At the rev-vdW-DF2 level, a bilayer of GaSe-type Ga2SSe (S-Ga-Ga-Se from the bottom) sliding from AbbA BaaB to AbbA CbbC stacking (sites lettered from the bottom, anions in capitals) (remark: not checked against measurements; sensitive to the choice of valence shells) shows an interlayer binding energy (in AbbA CbbC stacking) of 15.64 meV/Å², an interlayer sliding barrier from the AbbA CbbC stacking of 14.26 meV per unit cell, a sliding barrier per area (out of AbbA CbbC stacking) of 1.208 meV/Å², a ΔE_slide out of AbbA BaaB stacking of 12.46 meV per unit cell and a peak interlayer shear stress (out of AbbA CbbC stacking) of 291 MPa.

At the r2SCAN on HSE06 geometries level, a W substitutional on Zr in baddeleyite (ZrO2) (charge 0, spin 1, about C1 symmetry) shows a net unpaired spin on all oxygen atoms combined of 0.43 electrons, a net unpaired spin on all tungsten atoms combined of 1.46 electrons and a net unpaired spin on all zirconium atoms combined of 0.11 electrons.

At the optB88-vdW//rev-vdW-DF2 level, the reaction SiI2CH3* → SiICH3* + I* on Mo/Si-terminated tetragonal MoSi2(110) (remark: the same calculation in rev-vdW-DF2 missed its lab check; further bonds break past the saddle; the top lies below the separated reactants or products) shows a forward barrier E_a,fwd, referenced to the adsorbed reactant of 0.11 eV.

According to RPBE//rev-vdW-DF2, the dissociation of adsorbed N(CH3)2 into adsorbed CH3NCH2 and H on the N-covered, Si-terminated NbSi2(10-12) surface (5.9 N nm⁻²) (1.53 nm² cell) (remark: the layer has a lower arrangement that the search missed; the surface itself rearranges; the barrier may be too low, as DFT didn't follow the whole path) has a transition-state energy relative to that on the clean surface, both referenced to the gas phase of -0.28 eV.

At the LAK on r2SCAN geometries level, an In atom (bonded to 3 O and 2 H; to 5 O without the defect; 1.86 Å from the defect) at an O vacancy with two H 4.1 and 4.2 Å away (charge 0; as two H on metals; the missing O was bonded to 4 In; the metals nearest to the vacant site are In at 2.3 Å, In at 2.6 Å, In at 2.6 Å, In at 2.8 Å and Zn at 3.0 Å) in amorphous In-Zn-O with In:Zn = 1:2 (remark: such values missed their lab check, which had only other elements; a learned potential made the glass) shows a ¹¹⁵In C_Q of -186 MHz.

At the LAK on r2SCAN geometries level, an O atom (bonded to 1 In and 2 Ga; 3.64 Å from the defect) at an O vacancy holding one H (charge +1; as H on metal; the missing O was bonded to 1 In and 2 Ga; nearest metals Ga at 1.6 Å, In at 2.2 Å, Ga at 2.8 Å, In at 3.4 Å and Ga at 3.6 Å) in amorphous In-Ga-O with In:Ga = 1:1 (remark: such values missed their lab check; a learned potential made the glass; includes a lasting rearrangement of the glass) shows a nuclear quadrupole coupling constant C_Q of ¹⁷O of -5.00 MHz.

At the r2SCAN on HSE06 geometries level, a vacancy–Si defect pair (V_Hf–Si_Hf) in zircon-type HfSiO4 (charge -1, spin 1/2, about C1 symmetry, nucleus: Hf with 8 O at 2.08 to 2.30 Å, 4.24 Å from the atom with the most spin) shows a local spin population from Voronoi analysis of 0.000 electrons.

According to LAK on r2SCAN geometries, Pmc21 MgZnO2 doped with 1.3×10^21 cm^-3 W on Mg sites (6.25% substitution) (ordered alloy, periodic array of neutral dopants, at the undoped r2SCAN lattice, site symmetry m, no spin-orbit coupling) (remark: not checked against measurements; another form is close in energy, and other methods may prefer it; one dopant per cell can't show mixed charge states) has a number of itinerant carriers in the host bands per dopant of 0.00.

At the HSEsol level, a Si–Cd defect pair (Si_Ga–Cd_Ga) in wurtzite GaN (P63mc) (in its lowest form at each charge) (remark: not checked against measurements) shows a lowest principal value of the elastic dipole tensor for q = +1, E_F = E_VBM (positive = expansive) of 0.9 eV, a P_2 (principal elastic dipole components ordered P_1 ≤ P_2 ≤ P_3, positive = expansive), q = +1, E_F = E_VBM of 3.1 eV and an elastic dipole tensor, max. principal value (q = +1, E_F at VBM, > 0 for expansion) of 7.6 eV.

At the r2SCAN with semicore states level, an O atom (bonded to 1 In and 2 Zn at 1.91 to 2.04 Å) in amorphous In-Zn-O with In:Zn = 2:1 (defect-free, quenched sample 5) (remark: such values missed their lab check; a learned potential made the glass) shows a nuclear quadrupole coupling constant C_Q of ¹⁷O of 5.89 MHz.

At the DFT-PBEsol level, the band of the symmetric Si-C stretch of CH3 bonded to Si (one mode per cell) at the reacting site before the step O-SiMe3* + Al2Me6 → O-Al2Me5* + SiMe4 (earlier: SiMe3(NMe2) binds at O-H and loses NMe2 as HNMe2) on α-Al2O3(0001) (hydroxylated, bridging OH: 15.3 nm⁻²) (1.4 nm² cell) (remark: not checked against measurements) shows an out-of-plane IR intensity per cell of 5.3 km/mol.

According to DFT-r2SCAN, a vanadium substitutional on Ga in GaSb-I (net spin 2 μB at charge 0 and 3 μB at charge -1) (remark: one charge would lose its carrier to a band; such values missed their lab check) has an emission bandwidth at 0 K for hole capture by a center of charge -1 of 0.08 eV.